DFT results

We ran PET-OMat-S (machine-learned potential) on Ga1 In1 P1 Sb1 (R3m, No. 160) (+2.4% uniaxial strain along [0001]) and found that its lowest q = 0 optical phonon frequency ν_opt (minus sign if imaginary) is 32.43 cm^-1.
We ran PET-MAD-S 1.6 (machine-learned potential) on Cd1 Mg1 P4 Si2 (I-4, No. 82) and found that its lowest q = 0 optical phonon frequency ν_opt (minus sign if imaginary) is 93.32 cm^-1.
We ran PBEsol on Ga3 Ti1 V2 (Cmmm, No. 65) (-1.2% uniaxial strain along [010]) and found that its lowest q = 0 optical phonon frequency ν_opt (minus sign if imaginary) is 171.3 cm^-1.
We ran PBEsol on As1 Na3 (Pm-3m, No. 221) and found that its lowest q = 0 optical phonon frequency ν_opt (minus sign if imaginary) is 57.99 cm^-1.
We ran PET-OMat-S (machine-learned potential) on Be1 Mn2 O3 (Imm2, No. 44) (remark: not the ground state) and found that its lowest q = 0 optical phonon frequency ν_opt (minus sign if imaginary) is 121.4 cm^-1.
We ran HSE06 on Cd1 Mg1 Sc2 (P4/mmm, No. 123) (on the lattice of MgSc2In) and found that its lowest q = 0 optical phonon frequency ν_opt (minus sign if imaginary) is 124.0 cm^-1.
When CaLaRu2Sn2 (P4mm) is calculated with PBEsol, the lowest q = 0 optical phonon frequency ν_opt (minus sign if imaginary) is 79.09 cm^-1, the 300 K lattice-scattering resistivity in the basal plane is 63.18 micro-ohm cm, the phonon-limited electrical resistivity ρc at 300 K is 88.56 micro-ohm cm, the electron-phonon coupling constant λ is 0.327 and the electronic mean free path at T = 300 K is 3.693 nm.
We ran PET-OMAD-S (machine-learned potential) on Hf4 Pd1 Pt1 (P4/mmm, No. 123) and found that its lowest q = 0 optical phonon frequency ν_opt (minus sign if imaginary) is 62.00 cm^-1.
When ZnMoF6 (R-3) is calculated with HISS, the lowest q = 0 optical phonon frequency ν_opt (minus sign if imaginary) is -54.36 cm^-1.
We ran r2SCAN on Au2 Ba1 Ga2 (I4/mmm, No. 139) (+2.25% uniaxial strain along [001]) and found that its lowest q = 0 optical phonon frequency ν_opt (minus sign if imaginary) is 55.40 cm^-1.
When NiSi (Pmmn) (on the lattice of NiAl) is calculated with HSE06, the lowest q = 0 optical phonon frequency ν_opt (minus sign if imaginary) is 131.2 cm^-1.
When S2 Se4 Zr3 (R3, No. 146) (+2% uniaxial strain along [0001], other dimensions held) is calculated with GFN1-xTB (tight binding) (remark: doubtful: it relaxed to a cell whose proportions differ from the given one's by over 8%), the lowest q = 0 optical phonon frequency ν_opt (minus sign if imaginary) is 47.97 cm^-1.
When Hg1 S4 Zn3 (P3m1, No. 156) is calculated with PBEsol, the lowest q = 0 optical phonon frequency ν_opt (minus sign if imaginary) is 30.78 cm^-1, the Tr(κL)/3 at 300 K is 3.922 W/m-K and the κ_lat ⊥ c at 300 K is 4.928 W/m-K.
We ran r²SCAN+D3(BJ) on InGaTe3 (P21/m) and found that its lowest q = 0 optical phonon frequency ν_opt (minus sign if imaginary) is 18.53 cm^-1.
When Cu1 Ge1 In1 O4 (I-4, No. 82) is calculated with r2SCAN, the lowest q = 0 optical phonon frequency ν_opt (minus sign if imaginary) is -50.12 cm^-1.
We ran PBEsol on Al1 La1 Ni1 Pt1 (R3m, No. 160) and found that its lowest q = 0 optical phonon frequency ν_opt (minus sign if imaginary) is 88.48 cm^-1, its 300 K lattice-scattering resistivity in the basal plane is 14.58 micro-ohm cm, its phonon-limited electrical resistivity ρc at 300 K is 30.06 micro-ohm cm, its electron-phonon coupling constant λ is 0.342 and its electronic mean free path at T = 300 K is 7.891 nm.
When Co2 Ge2 Zn1 (P-3m1, No. 164) is calculated with HISS, the lowest q = 0 optical phonon frequency ν_opt (minus sign if imaginary) is 147.1 cm^-1.
When Co1 Hf1 Ni1 Sc1 (Amm2, No. 38) is calculated with HSE06, the lowest q = 0 optical phonon frequency ν_opt (minus sign if imaginary) is 122.9 cm^-1.
When Al1 Au1 S2 (R-3m, No. 166) is calculated with rev-vdW-DF2, the lowest q = 0 optical phonon frequency ν_opt (minus sign if imaginary) is 85.17 cm^-1.
We ran PET-MAD-S 1.6+D3(BJ) (machine-learned potential) on Sc2 Se3 (P-3m1, No. 164) and found that its lowest q = 0 optical phonon frequency ν_opt (minus sign if imaginary) is 63.70 cm^-1.
We ran r²SCAN+D3(BJ) on Mo3 Se8 W1 (P-6m2, No. 187) and found that its lowest q = 0 optical phonon frequency ν_opt (minus sign if imaginary) is 16.78 cm^-1.
When V1 Zn1 Zr2 (P4/mmm, No. 123) is calculated with MACE-MPA-0 (machine-learned potential), the lowest q = 0 optical phonon frequency ν_opt (minus sign if imaginary) is 79.84 cm^-1.
When As1 N1 Sr6 (C2/m, No. 12) is calculated with PET-MAD-S 1.6 (machine-learned potential), the lowest q = 0 optical phonon frequency ν_opt (minus sign if imaginary) is 54.96 cm^-1.
We ran HSE06 on Ag1 Au6 (P4/mmm, No. 123) and found that its lowest q = 0 optical phonon frequency ν_opt (minus sign if imaginary) is 49.48 cm^-1.
We ran r2SCAN on Na1 O4 Os1 Rb1 (I-4, No. 82) and found that its lowest q = 0 optical phonon frequency ν_opt (minus sign if imaginary) is 87.92 cm^-1, its one-third of the trace of the high-frequency dielectric tensor is 2.459 and its static refractive index n(0) averaged over directions is 1.568.
We ran r2SCAN on Al1 Co1 Mn1 Ru1 (F-43m, No. 216) and found that its lowest q = 0 optical phonon frequency ν_opt (minus sign if imaginary) is 205.8 cm^-1.
We ran PBEsol on Ga1 In5 S8 (I-4, No. 82) (+2% uniaxial strain along [110], other dimensions held) and found that its lowest q = 0 optical phonon frequency ν_opt (minus sign if imaginary) is 25.18 cm^-1.
When SnPt2SSe5 (P3m1) is calculated with rVV10, the lowest q = 0 optical phonon frequency ν_opt (minus sign if imaginary) is 24.06 cm^-1.
When Ge1 Si2 Ta2 V1 (Cmmm, No. 65) is calculated with PET-MAD-S 1.6 (machine-learned potential), the lowest q = 0 optical phonon frequency ν_opt (minus sign if imaginary) is -46.60 cm^-1.
We ran HSE06 on rhombohedral Ni3C (+2.4% biaxial strain in the (0001) plane) and found that its lowest q = 0 optical phonon frequency ν_opt (minus sign if imaginary) is 127.7 cm^-1.
We ran LDA on Cd3 Mg1 S4 (P3m1, No. 156) and found that its lowest q = 0 optical phonon frequency ν_opt (minus sign if imaginary) is 35.14 cm^-1.
When Mg3GaN (Pm-3m) is calculated with SevenNet-l3i5 (machine-learned potential), the lowest q = 0 optical phonon frequency ν_opt (minus sign if imaginary) is 160.8 cm^-1.